In4AlP5 [Imm2, #44] | DFT (r2SCAN) | atomic volume: 24.6 Å^3/atom
Pb2Ge3 [R3m, #160] | hybrid DFT (HSE06) | atomic volume: 29.9 Å^3/atom
SnSi5C6 [P3m1], -0.8% biaxial strain in the (0001) plane | DFT (r2SCAN) | atomic volume: 11.1 Å^3/atom
WTiSi3C5 [P3m1, #156] | hybrid DFT (HSE06) | atomic volume: 11.3 Å^3/atom